Simulation summary

When Ba2GeSn [C2] is calculated with DFT (LDA), the DOS near E_F (about ±0.4 eV) is 0.473 states/eV per atom.

We ran DFT-PBEsol on Pb8Si7C [R3m] (on the lattice of Sn8Si7C) and found that its DOS near E_F (about ±0.4 eV) is 0.229 states/eV per atom.